{"compound": "the gas-phase dissociative ionization e⁻ + HfCl4(OMe2) → HfCl3(OMe2) + Cl⁺ + 2 e⁻", "method": "r2SCAN-D4//ωB97X-D3(BJ)", "remark": "not checked against measurements", "Eth (thermochemical, 0 K) [eV]": 18.14}
{"compound": "gas-phase dissociative ionization e⁻ + SnF4(SMe2) → SnF4⁺ + Me2S + 2 e⁻", "method": "r2SCAN-D4//ωB97X-D3(BJ)", "remark": "not checked against measurements", "Eth (thermochemical, 0 K) [eV]": 14.72}
{"compound": "gas-phase dissociative electron attachment e⁻ + EtSH → CH2SH + CH3⁻", "system": "parent molecule: ethanethiol", "method": "B2GP-PLYP-D3(BJ)//ωB97X-D3(BJ)", "remark": "not checked against measurements", "Eth (thermochemical, 0 K) [eV]": 3.50}
{"compound": "gas-phase dissociative electron attachment e⁻ + NHSiMe3 → (CH3)2SiNH + CH3⁻", "system": "parent molecule: trimethylsilylaminyl radical", "method": "B2GP-PLYP-D3(BJ)//ωB97X-D3(BJ)", "remark": "not checked against measurements", "Eth (thermochemical, 0 K) [eV]": 1.75}
{"compound": "the gas-phase dissociative electron attachment e⁻ + SnMeI2 → SnI2 + CH3⁻", "method": "PBE0-D3(BJ)//ωB97X-D3(BJ)", "remark": "not checked against measurements", "Eth (thermochemical, 0 K) [eV]": 1.19}
{"compound": "the gas-phase ion-pair formation e⁻ + IrClBr → IrCl⁺ + Br⁻ + e⁻", "method": "ωB97M-V//ωB97X-D3(BJ)", "remark": "not checked against measurements", "Eth (thermochemical, 0 K) [eV]": 9.11}
{"compound": "electron-induced heterolytic cleavage RhHCl → RhH⁺ + Cl⁻ in the gas phase", "method": "B2GP-PLYP-D3(BJ)//ωB97X-D3(BJ)", "remark": "not checked against measurements", "Eth (thermochemical, 0 K) [eV]": 8.13}
{"compound": "gas-phase dissociative ionization e⁻ + W(CO)4(CNMe) → W(CO)3(CNMe) + CO⁺ + 2 e⁻", "system": "CNMe: methyl isocyanide", "method": "ωB97M-V//ωB97X-D3(BJ)", "remark": "not checked against measurements", "Eth (thermochemical, 0 K) [eV]": 16.04}
{"compound": "the gas-phase dissociative ionization e⁻ + Ru(CO)(PH3) → Ru(PH3) + CO⁺ + 2 e⁻", "method": "PBE0-D3(BJ)//ωB97X-D3(BJ)", "remark": "not checked against measurements; a ground state's spin is unsure; a species has a lower, rearranged form", "Eth (thermochemical, 0 K) [eV]": 16.36}
{"compound": "the gas-phase ion-pair formation e⁻ + IrCp(NH3) → IrCp⁻ + NH3⁺ + e⁻", "method": "PBE0-D3(BJ)//ωB97X-D3(BJ)", "remark": "not checked against measurements", "Eth (thermochemical, 0 K) [eV]": 10.52}
{"compound": "the gas-phase ion-pair formation e⁻ + C6F12O → (CF3)2CFCO⁺ + C2F5⁻ + e⁻", "system": "parent molecule: perfluoro(2-methyl-3-pentanone)", "method": "r2SCAN-D4//ωB97X-D3(BJ)", "remark": "not checked against measurements", "Eth (thermochemical, 0 K) [eV]": 9.94}
{"compound": "gas-phase reaction e + CClBr2I → CBr2I + Cl⁺ + 2e", "method": "r2SCAN-D4//ωB97X-D3(BJ)", "Eth (thermochemical, 0 K) [eV]": 15.71}
{"compound": "gas-phase negative ion formation via e⁻ + RuI2(CO)4 → RuI(CO)4⁻ + I", "method": "ωB97M-V//ωB97X-D3(BJ)", "remark": "not checked against measurements", "Eth (thermochemical, 0 K) [eV]": -0.52}
{"compound": "the gas-phase ion-pair formation e⁻ + CH2FCH=CH2 → C2H3⁺ + CH2F⁻ + e⁻", "system": "parent molecule: 3-fluoropropene", "method": "ωB97M-V//ωB97X-D3(BJ)", "remark": "not checked against measurements", "Eth (thermochemical, 0 K) [eV]": 12.58}
{"compound": "the gas-phase ion-pair formation e⁻ + SOF2 → SOF⁺ + F⁻ + e⁻", "method": "r2SCAN-D4//ωB97X-D3(BJ)", "remark": "not checked against measurements", "Eth (thermochemical, 0 K) [eV]": 10.62}
{"compound": "gas-phase negative ion formation via e⁻ + POCl3 → POCl2⁻ + Cl", "method": "PBE0-D3(BJ)//ωB97X-D3(BJ)", "remark": "not checked against measurements", "Eth (thermochemical, 0 K) [eV]": 0.12}
{"compound": "the gas-phase dissociative electron attachment e⁻ + CF3SH → CF2SH⁻ + F", "system": "parent molecule: trifluoromethanethiol", "method": "CCSD(T)//ωB97X-D3(BJ)", "remark": "not checked against measurements", "Eth (thermochemical, 0 K) [eV]": 3.65}
{"compound": "gas-phase dissociative electron attachment e⁻ + Ge(SiMe3)Cl3 → GeCl3 + SiMe3⁻", "method": "B2GP-PLYP-D3(BJ)//ωB97X-D3(BJ)", "remark": "not checked against measurements", "Eth (thermochemical, 0 K) [eV]": 2.70}
{"compound": "gas-phase reaction e + SiHFCl2 → SiFCl2 + H⁺ + 2e", "method": "ωB97M-V//ωB97X-D3(BJ)", "remark": "not checked against measurements", "Eth (thermochemical, 0 K) [eV]": 17.49}
{"compound": "electron-induced heterolytic cleavage RuH2(PF3)3 → RuH(PF3)3⁺ + H⁻ in the gas phase", "method": "B2GP-PLYP-D3(BJ)//ωB97X-D3(BJ)", "remark": "not checked against measurements", "Eth (thermochemical, 0 K) [eV]": 9.83}
{"compound": "the gas-phase ion-pair formation e⁻ + RhCp(CO)(PMe3) → Rh(CO)(PMe3)⁺ + Cp⁻ + e⁻", "method": "PBE0-D3(BJ)//ωB97X-D3(BJ)", "remark": "not checked against measurements", "Eth (thermochemical, 0 K) [eV]": 7.99}
{"compound": "the gas-phase dissociative ionization e⁻ + CH2Ph → Ph⁺ + CH2 + 2 e⁻", "system": "parent molecule: benzyl radical", "method": "PBE0-D3(BJ)//ωB97X-D3(BJ)", "remark": "not checked against measurements", "Eth (thermochemical, 0 K) [eV]": 13.51}
{"compound": "gas-phase ion-pair formation e⁻ + AlBr3(PMe3) → AlBr3⁻ + PMe3⁺ + e⁻", "method": "B2GP-PLYP-D3(BJ)//ωB97X-D3(BJ)", "remark": "not checked against measurements", "Eth (thermochemical, 0 K) [eV]": 7.87}
{"compound": "gas-phase dissociative electron attachment e⁻ + ZnMe(NEtMe) → Zn(NEtMe)⁻ + CH3", "method": "ωB97M-V//ωB97X-D3(BJ)", "remark": "not checked against measurements", "Eth (thermochemical, 0 K) [eV]": 1.91}
{"compound": "gas-phase dissociative electron attachment e⁻ + Ir(allyl) → Ir⁻ + allyl", "method": "CCSD(T)//ωB97X-D3(BJ)", "remark": "not checked against measurements; some of this molecule's thresholds have a large triples correction; includes a large, rough spin-orbit shift", "Eth (thermochemical, 0 K) [eV]": 1.62}
{"compound": "gas-phase DEA channel Ru(OAc)2 + e⁻ → Ru(OAc)⁻ + OAc", "method": "ωB97M-V//ωB97X-D3(BJ)", "remark": "not checked against measurements", "Eth (thermochemical, 0 K) [eV]": 3.70}
{"compound": "gas-phase dissociative ionization e⁻ + Ta(NEt)I3 → TaI3⁺ + NEt + 2 e⁻", "method": "PBE0-D3(BJ)//ωB97X-D3(BJ)", "remark": "not checked against measurements", "Eth (thermochemical, 0 K) [eV]": 13.17}
{"compound": "gas-phase dissociative electron attachment e⁻ + n-C6H14 → CH3CH2CHCH2CH2CH3⁻ + H", "system": "parent molecule: hexane", "method": "r2SCAN-D4//ωB97X-D3(BJ)", "remark": "not checked against measurements", "Eth (thermochemical, 0 K) [eV]": 4.07}
{"compound": "gas-phase reaction e + WH2Cl → WH2 + Cl⁺ + 2e", "method": "PBE0-D3(BJ)//ωB97X-D3(BJ)", "remark": "not checked against measurements", "Eth (thermochemical, 0 K) [eV]": 17.40}
{"compound": "gas-phase dissociative electron attachment e⁻ + MoCp2Cl → MoCp2 + Cl⁻", "method": "r2SCAN-D4//ωB97X-D3(BJ)", "remark": "not checked against measurements", "Eth (thermochemical, 0 K) [eV]": -0.01}
{"compound": "gas-phase DEA channel Mg(CF3)Cl + e⁻ → MgCl⁻ + CF3", "method": "CCSD(T)//ωB97X-D3(BJ)", "remark": "not checked against measurements", "Eth (thermochemical, 0 K) [eV]": 1.25}
{"compound": "gas-phase DEA channel W(CO)2(NH3) + e⁻ → W(CO)2⁻ + NH3", "method": "CCSD(T)//ωB97X-D3(BJ)", "remark": "not checked against measurements", "Eth (thermochemical, 0 K) [eV]": -0.30}